SrBiO3 (P2_1/c), -1.5% biaxial strain in the (010) plane / r²SCAN / distance from Bi to its farthest first-shell neighbor: 2.332 Å / out-of-plane strain normal to (010): 1.282 %
Ba2Ca2Zn2AsPBi2 (Cm), at 6 GPa / HSE / distance from Bi to its farthest first-shell neighbor: 2.707 Å / ΔV/V: -10.72 %
BiNbO4 (Cmc21), -2% uniaxial strain along [100] / HSE / distance from Bi to its farthest first-shell neighbor: 2.764 Å / mean lateral strain ε_lat: 1.063 %
monoclinic barium bismuth oxide (C2/m), at 6 GPa / HSE / distance from Bi to its farthest first-shell neighbor: 2.274 Å / ΔV/V: -4.419 %
Bi2Se3 (C2/m), at 2 GPa / HSE06+D3 / distance from Bi to its farthest first-shell neighbor: 3.044 Å / ΔV/V: -8.636 %
Ge2Bi2Te5 (Cm), +1.6% biaxial strain in the (100) plane / HSE / distance from Bi to its farthest first-shell neighbor: 3.399 Å / out-of-plane strain normal to (100): -0.668 %
Sr2ZnPBi (Cmc2_1), at 2 GPa / r²SCAN / distance from Bi to its farthest first-shell neighbor: 3.368 Å / ΔV/V: -4.458 %
CoFeBi2O8 (Cmmm), +0.75% biaxial strain in the (100) plane / r²SCAN / distance from Bi to its farthest first-shell neighbor: 2.162 Å / out-of-plane strain normal to (100): -0.451 %
AgBi2S3Cl (P21/m), +1% biaxial strain in the (001) plane / GGA-PBEsol / distance from Bi to its farthest first-shell neighbor: 3.231 Å / out-of-plane strain normal to (001): -1.142 %
demicheleite-(Br) (bismuth thiobromide) / r²SCAN+D3(BJ) / distance from Bi to its farthest first-shell neighbor: 3.031 Å
Ba2Bi2O5 (Ima2), -4.5% biaxial strain in the (001) plane / HSE (remark: doubtful: two programs disagree under PBEsol) / distance from Bi to its farthest first-shell neighbor: 2.671 Å
AgZnBi (C2/m), +2.4% biaxial strain in the (010) plane / r²SCAN / distance from Bi to its farthest first-shell neighbor: 4.024 Å / out-of-plane strain normal to (010): -1.749 %
BiSbO2Se (Cmmm) / r²SCAN / distance from Bi to its farthest first-shell neighbor: 2.365 Å
Au6Sn2Bi3Sb (Amm2), +0.8% uniaxial strain along [001] / r²SCAN / distance from Bi to its farthest first-shell neighbor: 3.223 Å / mean lateral strain ε_lat: -0.143 %
KBa2BiO5 (Immm), -1% biaxial strain in the (010) plane / HSE / distance from Bi to its farthest first-shell neighbor: 2.114 Å / out-of-plane strain normal to (010): 0.801 %
Cu3In2Bi (Amm2) / r²SCAN / distance from Bi to its farthest first-shell neighbor: 3.071 Å